{"formula": "monoclinic Bi2In2Sb2Se9", "sg": "C2/m, monoclinic", "xc": "r2SCAN+D3(BJ)", "ρ [g/cc]": 6.500, "average nearest-neighbour interatomic distance [Å]": 2.762, "lattice parameter a [Å]": 21.03, "unit-cell edge length b [Å]": 4.020, "c [Å]": 9.920, "angle β between the conventional lattice vectors a and c [deg]": 102.6}
{"formula": "tetragonal SiGe3", "sg": "P-4m2, tetragonal", "xc": "DFT-r2SCAN", "ρ [g/cc]": 4.633, "average nearest-neighbour interatomic distance [Å]": 2.419, "lattice parameter a [Å]": 3.966, "c [Å]": 5.606, "⟨d⟩ from the Si site to its 4 NNs [Å]": 2.409}